Computed values

* Cu [Fm-3m], Ru-B pair (Ru on Cu's site and interstitial B), 108-site supercell: RPBE on rescaled r2SCAN geometries (remark: not checked against measurements; the lone B has another site of nearly the same energy; only an order of magnitude, with no vibrational entropy) log₁₀ K<sub>eq</sub> for the pairing reaction X + Y ⇌ XY at 100 °C (dilute limit, concentrations normalized per host atom) 13.0, log₁₀ K<sub>eq</sub> for the pairing reaction X + Y ⇌ XY at 400 °C (dilute limit, concentrations normalized per host atom) 7.6